vdW-DF-C09 run on indium gallium oxide (InGaO3) (space group R-3), (0001) facet, 4.7 Å thick layer finished: ionization energy = 5.38 eV
GGA-PBEsol run on copper indium gallium oxide (Cu2InGaO4) (space group P-3m1), (10-10) facet, 5.4 Å thick layer finished: surface energy = 0.65 J/m²
GGA-PBEsol run on Sr2HfRuO6 (space group I4/m) finished: density of states within about 0.4 eV of the Fermi level = 0.299 states/eV per atom, spin polarisation near the Fermi level = -60.53 %, largest spin moment on one atom = 1.381 μB
GGA-PBEsol run on indium gallium phosphide (In3GaP4) (space group Amm2), point defect Ti_{In} (site 2 of 2), substitution level 1/12 finished: lattice constant a = 4.067 Å, lattice constant b = 8.169 Å, lattice constant c = 11.47 Å, mean distance from the doped site to its 4 nearest neighbours = 2.395 Å, change in volume per atom = -0.859 %
SCAN run on HfZrO4 (space group Pc), (010) surface, 15.1 Å film finished: ionization energy = 7.40 eV
GGA-PBEsol run on CeZr3O8 (space group Pm-3m) finished: hole mass (harmonic mean over directions) = 1.521 m_e, shear modulus (Hill average) = 100.1 GPa, Young's modulus (Hill average) = 263.2 GPa, highest zone-centre vibration of the computed cell = 660.2 cm⁻¹, Poisson's ratio (Hill average) = 0.315, longitudinal speed of sound in a polycrystal = 7.500 km/s
RPBE run on Ge5 Si3 (space group P3m1), neutral point defect V_{Si} (site 1 of 3), Ge-rich limit, 32-atom supercell (remark: doubtful: it includes the strain energy of another functional's geometry) finished: formation energy = 1.87 eV
GGA-PBE run on hexagonal ZnS, point defect Br_{S}, -0.5% equibiaxial strain parallel to (0001), Br doping level 25% (remark: doubtful) finished: net spin moment of the cell = 0.105 μB, largest spin moment on one atom = 0.030 μB
SevenNet-l3i5+D3(BJ) (machine-learned potential) run on Al1 Hf2 O5 Rb1 S1 (space group Pmmm) finished: formation energy = -2.55 eV per atom
PBE+D3 run on (111)-oriented Ag surface, 18.7 Å thick layer (remark: doubtful: it includes the strain energy of another functional's geometry) finished: surface energy = 1.37 J/m²; vs lab value: Ag (Fm-3m): mean surface energy = 1.14 J/m² (crystal-vapor)
GGA-PBEsol run on Mn2PAs (space group Pmc21), (010) surface, 17.7 Å film finished: surface energy = 2.20 J/m²
rev-vdW-DF2 run on hafnium tin sulfide (Hf2SnS6) (space group C2/m), atomically thin sheet, 1-layer slab finished: hole mass (harmonic mean over directions) = 0.410 m_e